First-principles data

Task: estimate the r2SCAN meta-GGA result for the (110) surface of Ba2HfZrO6 (space group Fm-3m).
Answer: E_surf 1.4 J m-2

Task: estimate the r2SCAN+rVV10 result for the IrPS(100) surface (space group P2₁3, No. 198).
Answer: E_surf 2.0 J m-2

Task: estimate the r2SCAN+rVV10 result for the (100) surface of K2YBiTe4 (space group P2/m).
Answer: E_surf 0.5 J m-2

Q: What does r2SCAN meta-GGA give for the (210) facet of Sc-Hf-Os compound ScHfOs₂ (space group Fm3̄m, No. 225)?
A: The E_surf is 2.8 J m-2.